First-principles data

RuOsIrBe (P4mm, No. 99) by time-dependent r2SCAN => energy loss at the strongest EEL peak by time-dependent density functional theory 30.2 eV